Calculated properties

CaIn8 (I4/mmm) | r2SCAN meta-GGA | density: 6.71 g cm⁻³ | E_hull (compound itself excluded from the hull): 37 meV atom⁻¹ | E_coh per atom: 2.52 eV atom⁻¹ | D(EF): 0.42 per eV per atom
CsPb2Nb3O10 (Pmc2_1) | r2SCAN meta-GGA | density: 6.72 g cm⁻³ | E_hull (compound itself excluded from the hull): 0 meV atom⁻¹ | E_coh per atom: 5.87 eV atom⁻¹
NaReN2 (P6_3/mmc) | r2SCAN meta-GGA | density: 9.44 g cm⁻³ | E_hull (compound itself excluded from the hull): -169 meV atom⁻¹ | E_coh per atom: 5.04 eV atom⁻¹
BaRh2B2 (I4/mmm) | r2SCAN meta-GGA | density: 6.93 g cm⁻³ | E_hull (compound itself excluded from the hull): -44 meV atom⁻¹ | E_coh per atom: 5.64 eV atom⁻¹ | D(EF): 0.22 per eV per atom
LaNiGe (P-6m2) | r2SCAN meta-GGA | density: 7.03 g cm⁻³ | E_hull (compound itself excluded from the hull): 21 meV atom⁻¹ | E_coh per atom: 4.90 eV atom⁻¹ | D(EF): 0.87 per eV per atom
Ba2Sr2Ti3GeO12 (R-3m) | r2SCAN meta-GGA | density: 5.52 g cm⁻³ | E_hull (compound itself excluded from the hull): 51 meV atom⁻¹ | E_coh per atom: 6.14 eV atom⁻¹
ThGa2 (P6/mmm) | r2SCAN meta-GGA | density: 9.27 g cm⁻³ | E_hull (compound itself excluded from the hull): 6 meV atom⁻¹ | E_coh per atom: 4.61 eV atom⁻¹ | D(EF): 0.19 per eV per atom
Rb3TaO4 (Cm) | r2SCAN+rVV10 | density: 4.69 g cm⁻³ | E_hull (compound itself excluded from the hull): 15 meV atom⁻¹ | E_coh per atom: 5.21 eV atom⁻¹
CsV3O6(SeO3)2 (P6_3) | r2SCAN meta-GGA | density: 4.10 g cm⁻³ | E_hull (compound itself excluded from the hull): -25 meV atom⁻¹ | E_coh per atom: 4.95 eV atom⁻¹
BiSeBr (Pnma) | r2SCAN+rVV10 | density: 6.84 g cm⁻³ | E_hull (compound itself excluded from the hull): -23 meV atom⁻¹ | E_coh per atom: 2.88 eV atom⁻¹; vs measured: density 6.94 g/cm³ (298 K, X-ray)
LiMg2Al2B10 (P6/mmm) | r2SCAN meta-GGA | density: 2.69 g cm⁻³ | E_hull (compound itself excluded from the hull): 31 meV atom⁻¹ | E_coh per atom: 5.11 eV atom⁻¹ | D(EF): 0.15 per eV per atom
Ba4AlSi3 (Cm) | r2SCAN meta-GGA | density: 4.12 g cm⁻³ | E_coh per atom: 3.68 eV atom⁻¹ | D(EF): 0.369 per eV per atom
beta-tin Ge (I4_1/amd) | r2SCAN meta-GGA | density: 6.46 g cm⁻³ | E_coh per atom: 3.52 eV atom⁻¹ | D(EF): 0.356 per eV per atom; vs measured: Ge (Fd-3m): density 5.36 g/cm³ (298 K), cohesive energy 3.85 eV per atom (experimental)
SnClF (P212121) | r2SCAN+rVV10 | density: 4.55 g cm⁻³ | E_coh per atom: 3.73 eV atom⁻¹
Na2SrCdSb2 (Pmn21) | r2SCAN meta-GGA | density: 4.60 g cm⁻³ | E_coh per atom: 2.42 eV atom⁻¹
Li2InAl (F-43m) | DFT (PBE) | density: 3.59 g cm⁻³ | E_hull (compound itself excluded from the hull): 21 meV atom⁻¹ | E_coh per atom: 2.46 eV atom⁻¹ | D(EF): 0.19 per eV per atom
KBeB3N4 (P1) | r2SCAN meta-GGA | density: 1.86 g cm⁻³ | E_hull (compound itself excluded from the hull): -4 meV atom⁻¹ | E_coh per atom: 5.95 eV atom⁻¹
Hf2NiIr5 (P4/mmm) | r2SCAN meta-GGA | density: 19.14 g cm⁻³ | E_coh per atom: 7.41 eV atom⁻¹ | D(EF): 0.602 per eV per atom
LaPd3Al2 (P6/mmm) | r2SCAN meta-GGA | density: 7.75 g cm⁻³ | E_hull (compound itself excluded from the hull): 15 meV atom⁻¹ | E_coh per atom: 4.80 eV atom⁻¹ | D(EF): 0.50 per eV per atom
rock-salt ScAs (Fm-3m) | DFT (PBEsol) | density: 5.03 g cm⁻³ | D(EF): 0.14 per eV per atom
beta-BaZn2As2 | r2SCAN+rVV10 | density: 6.13 g cm⁻³ | E_hull (compound itself excluded from the hull): 27 meV atom⁻¹ | E_coh per atom: 3.16 eV atom⁻¹ | D(EF): 0.01 per eV per atom
Li2BeSe2 (Ibam) | r2SCAN+rVV10 | density: 3.28 g cm⁻³ | E_hull (compound itself excluded from the hull): 86 meV atom⁻¹ | E_coh per atom: 3.65 eV atom⁻¹
cubic Na3SbSe4 (I-43m) | r2SCAN+rVV10 | density: 4.11 g cm⁻³ | E_hull (compound itself excluded from the hull): -5 meV atom⁻¹ | E_coh per atom: 3.00 eV atom⁻¹
ScZr2Se4 (Cmmm) | r2SCAN meta-GGA | density: 5.71 g cm⁻³ | E_hull (compound itself excluded from the hull): 89 meV atom⁻¹ | E_coh per atom: 5.27 eV atom⁻¹ | D(EF): 0.50 per eV per atom